First-principles data

- anti-ThCr2Si2-type BiGd2O2, substitutional Ce impurity at the Gd site, 25% Ce substitution: DFT-PBEsol electronic density of states near the Fermi level (within about 0.4 eV) 1.323 states/eV per atom, net μ_spin per cell 21.06 μB, largest atomic spin magnetic moment 6.751 μB
- SnCu3 (P63/mmc), substitutional Ir impurity at the Cu site, 1 out of 18: TM electronic density of states near the Fermi level (within about 0.4 eV) 0.316 states/eV per atom
- Al3Ni2Sc (P63/mmc), neutral Al on the Ni site, supercell size: 48 atoms: MVS electronic density of states near the Fermi level (within about 0.4 eV) 0.380 states/eV per atom
- Ga3Mg (I4/mmm): r2SCAN-L electronic density of states near the Fermi level (within about 0.4 eV) 0.348 states/eV per atom
- Nb2Hf2CN2 (C2): OFR2 electronic density of states near the Fermi level (within about 0.4 eV) 0.418 states/eV per atom
- In4Ag5Au3 (P3m1), neutral Ag vacancy (next to 9 Ag and 3 In), supercell size: 48 atoms: hybrid DFT (HSE06) electronic density of states near the Fermi level (within about 0.4 eV) 0.250 states/eV per atom
- NiMoGe (Pnma): DFT-PBEsol electronic density of states near the Fermi level (within about 0.4 eV) 0.753 states/eV per atom
- WScF6 (Fm-3m), neutral W vacancy, supercell size: 32 atoms: mBEEF electronic density of states near the Fermi level (within about 0.4 eV) 0.668 states/eV per atom
- Y6MnAs2 (P31m), Zn substituting for As, 1 in 6: DFT (r2SCAN) electronic density of states near the Fermi level (within about 0.4 eV) 0.586 states/eV per atom, spin polarization near the Fermi level 24.14 %, net μ_spin per cell 1.948 μB, largest atomic spin magnetic moment 3.873 μB
- 1T-TiTe2 (P-3m1), Ta substituting for Ti, 1 in 9: rVV10 electronic density of states near the Fermi level (within about 0.4 eV) 0.590 states/eV per atom
- In3RhMg3 (P63/mmc), substitutional Zn impurity at the In site, 1 out of 12: WC electronic density of states near the Fermi level (within about 0.4 eV) 0.369 states/eV per atom
- Ti4Hf3CN6 (R3m), substitutional Sn impurity at the Ti site (site 3 of 4), 8.33% Sn substitution: DFT-PBEsol electronic density of states near the Fermi level (within about 0.4 eV) 0.352 states/eV per atom
- AlTa5Si2 (Fmmm), substitutional Sn impurity at the Al site, 1 out of 4: rMS-RPBEl electronic density of states near the Fermi level (within about 0.4 eV) 0.295 states/eV per atom
- AuNb3 (Pm-3n), substitutional Mo impurity at the Au site, 1 out of 8: hybrid DFT (HSE06) electronic density of states near the Fermi level (within about 0.4 eV) 0.889 states/eV per atom
- VNbI6 (P-31m), neutral Li at an interstitial site, supercell size: 24 atoms: rVV10 (remark: doubtful: the cell isn't fully relaxed) electronic density of states near the Fermi level (within about 0.4 eV) 0.715 states/eV per atom, spin polarization near the Fermi level -7.56 %, net μ_spin per cell 4.617 μB, largest atomic spin magnetic moment 2.331 μB
- Pt2TaSSe5 (P3m1), substitutional As impurity at the S site, 1 out of 4: r2SCAN+D3(BJ) electronic density of states near the Fermi level (within about 0.4 eV) 0.262 states/eV per atom
- PtZrSi (P63mc), substitutional Ni impurity at the Pt site, 1 out of 12: DFT-PBEsol electronic density of states near the Fermi level (within about 0.4 eV) 0.274 states/eV per atom
- CaY6Se8 (Fm-3m): DFT-PBEsol (remark: doubtful) electronic density of states near the Fermi level (within about 0.4 eV) 0.415 states/eV per atom
- MoNb2Si2 (P4/mbm): LAK electronic density of states near the Fermi level (within about 0.4 eV) 0.548 states/eV per atom
- Pd9CrTa2 (P4/mmm), neutral Pd vacancy (site 2 of 4), supercell size: 24 atoms: vdW-DF-C09 electronic density of states near the Fermi level (within about 0.4 eV) 0.575 states/eV per atom, spin polarization near the Fermi level 38.02 %, net μ_spin per cell 8.194 μB, largest atomic spin magnetic moment 3.669 μB
- GaNi2Si (P4/mmm), substitutional Pd impurity at the Ni site, 1 out of 16: hybrid DFT (HSE06) electronic density of states near the Fermi level (within about 0.4 eV) 0.184 states/eV per atom
- Al2Mo3W3 (Pmm2), substitutional Hf impurity at the W site (site 1 of 2), 1 out of 12: HSE03 electronic density of states near the Fermi level (within about 0.4 eV) 0.334 states/eV per atom
- Pd6Ba2BSb (C2/m), neutral Ba vacancy, supercell size: 30 atoms: MS0 electronic density of states near the Fermi level (within about 0.4 eV) 0.495 states/eV per atom
- Hf2MoPd (P4/mmm): DFT (LDA) electronic density of states near the Fermi level (within about 0.4 eV) 0.691 states/eV per atom